cluster of 3 Ru atoms on W(110), most stable structure located, not reacted with the substrate; RPBE (remark: the same calculation in r2SCAN+rVV10 missed its lab check); per-atom dissociation energy of the supported cluster into isolated adatoms: -0.01 eV; dissociation energy for loss of one atom as an isolated adatom: 0.13 eV; energy per atom relative to the bulk metal: -0.14 eV; binding energy per atom relative to free atoms (positive = bound): 6.12 eV
the aqueous cleavage of the Si-Si bond of Si(SiH3)2(OH)-SiH3 (a cluster model of silicon) by HF, 1 further explicit water, etchant at 1 mol/L, associative path; ωB97M-V/C-PCM//B3LYP-D4 (remark: this method missed its lab check; the change with temperature is unreliable; a lower path may exist); log10 of the pseudo-first-order Eyring rate constant per bond in s⁻¹ at 80 °C and 1 mol/L etchant: -12.4
reaction WOF4(g) + 5 SiH4(g) → WSi2(s) + 2 SiF2(g) + SiO(g) + 10 H2(g); RPBE//rev-vdW-DF2 (remark: this method missed its lab check, putting depositions too far uphill); reaction energy (electronic): 0.73 eV; ΔG_rxn (200 °C, each gas at 1 bar): -3.64 eV; ΔG_rxn (300 °C, each gas at 1 bar): -4.46 eV; ΔG_rxn (400 °C, each gas at 1 bar): -5.31 eV
organosilicate glass (SiCOH) with one methyl group to three Si (modelled as Si30C10O55H30), one Kr atom; rev-vdW-DF2 on r2SCAN+rVV10 geometries (remark: not checked against measurements; the glass is a bond-switching model); median of E_TS − E_gas for permeation over 5 cells (TS: highest point of the easiest path through the glass, gas: free-gas reference state): 0.72 eV; median diffusion barrier over 5 cells (highest point on the lowest-barrier path through the glass, relative to the lowest-energy site): 1.01 eV